Crystal	Space group	Case	Method	Remark	Result
SnO2	P4_2/mnm, tetragonal	rutile-type, (010)[001] shear, all other stress components relaxed	RPBE	-	shear stress (true) at 1.4% applied shear strain 1.13 GPa; shear stress (true) at 3.5% applied shear strain 2.81 GPa; shear stress (true) at 7% applied shear strain 5.48 GPa; shear stress (true) at 10.5% applied shear strain 7.97 GPa; shear stress (true) at 14% applied shear strain 10.2 GPa; shear stress (true) at 17.5% applied shear strain 12.1 GPa
reaction Ru(acac)2(CO)2* → Ru(acac)2(CO)* + CO* on Ru(0001) precovered with 3.8 NH per nm²	-	1.59 nm² cell, acac: acetylacetonate	harmonic transition-state theory on r²SCAN+rVV10//rev-vdW-DF2	the same calculation in rev-vdW-DF2 missed its lab check on clean surfaces' barriers; any barrier to entering the layer is left out; may be too fast, as any rise to the separated fragments isn't counted	log10(sr) at 300 °C, with sr the reactive sticking coefficient without blocking by the layer 0.0
α-cristobalite SiO2(101) with a single-silanol density of 4.9 nm⁻²	-	band of the Si-O stretch of O bonded to Hf and Si (mixed with the Hf-O stretch of O bonded to Hf and Si; one mode per cell) at the reacting site before the step Hf-O-H* + ZnEt2 → Hf-O-ZnEt* + C2H6 (earlier: HfCl4 binds at O-H and loses Cl as HCl, then H2O replaces the grafted group's Cl with OH, releasing HCl (three times)), in-plane cell area of 1.6 nm²	PBEsol	such values missed their lab check in r2SCAN+rVV10	harmonic vibrational frequency 1036 1/cm
In-Ga-O in the amorphous phase (In:Ga at. ratio 2:1)	-	O atom (bonded to 4 In; 3.84 Å from the defect) at interstitial H (charge -1; as H on metal; nearest metals In at 1.9 Å, In at 1.9 Å, Ga at 2.6 Å, In at 3.2 Å and Ga at 3.3 Å)	r2SCAN	not checked against measurements; a learned potential made the glass; usually not the lowest form at this charge; includes a lasting rearrangement of the glass; without the cell's charged background, about 0.2 eV higher per unit of positive charge; with the core hole its sign may differ	initial-state O 1s core-level binding energy shift relative to the O average in the defect-free film -0.38 eV; ΔEB(O 1s, initial state) with respect to the same site in the defect-free cell -0.13 eV
HfO2/SiO2 on s-Si0.75Ge0.25(001) (pseudomorphic to Si)	-	Si atom (bonded to 1 O at 1.63 Å, 1 C at 1.86 Å and 2 Ge at 2.37 Å; bonded to the added C; 0.4 Å into the Si0.75Ge0.25 from the Si0.75Ge0.25/SiO2 interface at the channel's lower face) at a Si dangling bond (backed by two Ge and one O) with added CH3 (charge 0; 1.1 Å into the amorphous SiO2 from the Si0.75Ge0.25/SiO2 interface at the channel's lower face) in a stack	HSE06	one small model of the interface; the alloy is an ordered stand-in	ground-state intrinsic atomic orbital (IAO) charge on the silicon atom 0.93 e
atomic phosphorus adsorbed on Al-terminated Ni2Al3(10-11)	-	-	rev-vdW-DF2	-	net Bader charge of the adsorbate -2.04 e; ΔΦ upon adsorption (1 adsorbate per 1.21 nm²) 0.21 eV; highest harmonic vibrational frequency of the adsorbate 282 1/cm
HfO2	Pca2_1, orthorhombic	N-N pair (N_O–N_O), charge +1, spin 1/2, on the O site with 3 Hf at a mean 2.10 Å and the O site with 3 Hf at a mean 2.10 Å, about C1 symmetry, nucleus: Hf with 6 O at 2.04 to 2.25 Å and 1 N at 2.35 Å, 3.2 Å from the atom with the most spin	DD-PBE0 on HSE06 geometries	the electron may be partly the host's own	site spin magnetisation (Voronoi-cell integration) 0.036 electrons
amorphous Ga-Zn oxide (Ga:Zn = 5:1)	-	O atom (neighbours Ga at 1.83 Å (which has 4 O), Ga at 1.97 Å (4 O), Zn at 2.01 Å (4 O); H at 2.08 Å; 2.08 Å from the defect) at interstitial H (charge 0; as unbonded H; nearest metals Zn at 2.4 Å, Ga at 2.6 Å, Ga at 2.7 Å, Ga at 2.7 Å and Ga at 2.8 Å)	r2SCAN	a learned potential made the glass; this form is never the stable one in HSE06	s-projected atomic spin population (PAW sphere) 0.008 electrons; on-site p spin magnetisation within the PAW radius 0.103 electrons
InGaZnO4 (amorphous, quench rate = 270 K/ps)	-	In atom (with a share of the trapped electrons; neighbours O at 2.15, 2.22 and 2.33 Å; nearest metal Zn at 3.01 Å; 2.03 Å from the defect) at an O vacancy with one H 4.0 Å away (charge -1; as H on metal; the missing O was bonded to 2 In and 1 Ga; the metals nearest to the vacant site are Zn at 1.7 Å, In at 2.0 Å, In at 2.5 Å, Zn at 3.0 Å and Ga at 3.5 Å)	r²SCAN ΔSCF	not checked against measurements; a learned potential made the glass; it may ionize in a larger cell; metals trap two of the electrons, and in HSE06 such forms are almost never as stable as charge +1; without the cell's charged background, about 0.2 eV higher per unit of positive charge	ΔEB(In 3d) with respect to the pristine-film In average -0.99 eV
surface dissociation step CH2C(C)O* + * → CHC(C)O* + H* on Al/Ru-terminated RuAl(110)	-	-	r²SCAN+rVV10//rev-vdW-DF2	the same calculation in rev-vdW-DF2 missed its lab check; the slab's lower magnetic state isn't used	activation energy from the adsorbed reactant 1.14 eV
cation–anion codoped Pca2₁ ZrO2 (Al on 3.12% of cation sites, Cl on 1.56% of anion sites)	-	zero pressure, one Zr31AlO63Cl SQS	r²SCAN+rVV10	-	mean static relative permittivity at constant strain 25.4; εaa(0) at fixed strain, a being the long axis 20.8; εb at fixed strain (static) 27.1; static dielectric constant parallel to the polarization axis c at constant strain 28.3
bare Rh(111)	-	band of the C-H stretch of CH2 bonded to C and two Rh (the lower in wavenumber of 2 such; one mode per cell) at the reacting site before the step Et* + H* → C2H6 (earlier: C2H6 dissociates at a bond to H), 1.0 nm² cell	r²SCAN+rVV10	such values missed their lab check in r2SCAN+rVV10	harmonic vibrational frequency 2288 1/cm; fundamental frequency in the Morse oscillator model 2151 1/cm; harmonic frequency ω of the deuterated analog (D for H) 1675 1/cm
Ni(PF3)4 adsorbed on Ni/Si-terminated NiSi(111) precovered with 1.9 PF3 per nm²	-	1.54 nm² cell	RPBE//rev-vdW-DF2	the same calculation in rev-vdW-DF2 missed its lab check on clean surfaces	surface binding energy of the adsorbate, Eb (negative if bound) 0.34 eV; ΔE_ads relative to the clean surface (positive = weaker adsorption) 0.09 eV
gaseous Ga(C2H5)2F	-	-	ωB97X-D3(BJ)	-	dipole moment 2.78 D
free-standing Hf0.5Zr0.5O2 slab (parent phase: non-polar orthorhombic Pbcn, orientation: (101), cation layers: 8)	-	cations ordered in alternating Hf and Zr planes, 3 H2O added to each face of the 41 Å² surface cell, Miller indices for a 4.9 × 5.7 × 5.2 Å cell	one-shot HSE06 on r²SCAN+rVV10 orbitals and geometries	the same calculation in r2SCAN+rVV10 missed its lab check	surface energy σ (mean of both faces, relative to the crystal and free H2O at 0 K) 0.0 J/m²
PtSi	Pnma, orthorhombic	structure type MnP, lattice parameters b < a < c, [100] tensile test under uniaxial stress conditions	r2SCAN	in r2SCAN the structure is unstable, or nearly so, even before it's strained	volume change at 12.5% tensile strain 5.2 %; volume change at 13.8% tensile strain 5.9 %; volume change at 15% tensile strain 6.6 %
splitting of the SiH-Si bond by HF2⁻ beneath the dimer of a water-solvated nine-atom Si(100) cage with dangling bonds saturated by hydrogen	-	plus 3 explicit H2O, etchant conc. 1 M, proceeding associatively	ωB97M-V/SMD//B3LYP-D4	this method missed its lab check	gas-phase electronic energy component of the Gibbs free energy of activation at 25 °C -41.1 kJ/mol; implicit solvation contribution to the free energy barrier at 25 °C 91.3 kJ/mol; ΔZPVE term in ΔG‡ (25 °C) 3.1 kJ/mol; thermal correction to ΔH‡ at 25 °C (ZPE not included) 4.9 kJ/mol; entropic barrier −TΔS‡ at 25 °C 45.1 kJ/mol
monoclinic HfO2(001) on amorphous SiO2	-	Si atom (bonded to 1 H at 1.46 Å and 3 O at 1.60 to 1.62 Å; bonded to the added H; 2.7 Å into the amorphous SiO2 from the interface) at interstitial H (charge -1; 4.1 Å into the amorphous SiO2 from the interface) in a stack	HSE06 ΔSCF	atoms' shifts narrowly missed their lab check; one small model of the interface; the frozen core made Si's shifts 12% too large in test molecules	Si 2p binding energy shift relative to the average inside the defect-free amorphous SiO2 -1.26 eV
2L MoS2 (R-type, AbA BcB → AbA CaC sliding)	-	at 0.5 GPa vertical pressure, sites listed from the bottom up, capitals for anions	optB86b-vdW	not checked against measurements	max. interlayer shear stress 593 MPa
NbAl3	I4/mmm	Ge migration by the vacancy mechanism, on Al's site, paired with a vacancy of Al	PBEsol on r²SCAN geometries	the same calculation in r2SCAN missed its lab check	diffusion activation energy at constant vacancy concentration 0.68 eV
Al3Sc	Pm-3m, cubic	freestanding (110) thin film (t = 1.3 nm), 9 atomic layers, Al-terminated on both sides, ordered Cl adlayer of 4.2 atoms/nm² on the top surface, T = 300 K, transport along [1-10]	RPBE on rescaled r²SCAN geometries	not checked against measurements	width-normalized ballistic conductance 8.13 G₀/nm; ballistic conductance per unit area 0.479 ×10¹⁵ S/m²; ballistic G/A as a fraction of the bulk value 0.852; electrical conductivity normalized to the bulk value for the same constant relaxation time 0.516; ballistic conductance ratio G/G_clean (same crystallographic direction) 1.10
cubic Y2O3	Ia-3, cubic	Bi dopant on an Y site, charge +2, on the Y site with 6 O at 2.28 Å, atom: O with 1 Bi at 2.14 Å and 3 Y at 2.32 to 2.42 Å, 2.1 Å from the defect	r2SCAN	-	net Bader charge on O in the ground state -1.32 e; O Bader charge variation ΔQ with respect to the perfect lattice 0.15 e
aqueous Ga-N scission with HF2⁻ as the etching species (GaCl2(H2O)-NHGa(OH)2(H2O) cluster for GaN)	-	3 additional explicit water molecules, 1 M etchant, pathway in which the metal first binds the incoming group	ωB97M-V/C-PCM//B3LYP-D4	this method missed its lab check; the metal has fewer neighbors than in many solids, so may react far more easily than its film; the metal may hold too few waters; ωB97M-V's barriers on metals are below measured ones; forms with a further bridge, which can be much lower, were left out	Gibbs energy of activation at 25 °C taken as the largest increase from the reactants or any preceding minimum 42.9 kJ/mol; log10 of the Eyring rate constant per bond (s⁻¹) at 25 °C and 1 M etchant 5.3
zincite (ZnO)	-	Cu-Ga pair (Cu_Zn–Ga_Zn), charge +1, spin 1/2, about C1 symmetry, nucleus: O with 1 Cu at 1.91 Å and 3 Zn at 1.98 to 1.99 Å, 1.91 Å from the atom with the most spin	r²SCAN on HSE06 geometries	-	¹⁷O quadrupolar coupling constant CQ -2.29 MHz; site spin magnetisation (Voronoi-cell integration) 0.123 electrons